Computed values

HSE06-D3(BJ)//r²SCAN+rVV10 predicts that the etch step (*N)2SiF2 + H(g) → (*N)SiHF2 + *N• (H• breaking the Si-N back bond, from the Si side; once the site has reacted with 1 HF) on amorphous Si3N4 with 4.3 F and 4.3 NH per nm² (at a site with one Si that starts bonded to F at 1.58, F at 1.58, N at 1.72 and N at 1.74 Å, whose 1.74 Å bond breaks, 1.16 nm² cell) (remark: its edge-sharing tetrahedra may be unusually reactive; one patch of a glass that a learned potential made; one site of one small amorphous model; the surface is metastable, as it has a lower form) has a calculated gap of the thin slab with its surface states (after the step, with any gaseous product gone) of 1.73 eV, a highest occupied level of the slab (after the step, with any gaseous product gone, relative to vacuum) of -6.96 eV and a lowest unoccupied level of the slab (after the step, with any gaseous product gone, relative to vacuum) of -5.22 eV.
r²SCAN+rVV10 gives the reaction O-ZrCl(OH)2* + H2O → O-Zr(OH)3* + HCl (co-reactant's ligand exchange; following O-H* + ZrCl4 → O-ZrCl3* + HCl and then O-ZrCl3* + H2O → O-ZrCl2(OH)* + HCl and then O-ZrCl2(OH)* + H2O → O-ZrCl(OH)2* + HCl; the grafted Zr is bonded to one O and one OH of the surface) on α-cristobalite SiO2(101) surface with 4.9 single silanol groups/nm² (1.63 nm² supercell) (remark: the saddle may be that of another motion) a calculated gap of the thin slab with its surface states (at the transition state) of 5.80 eV.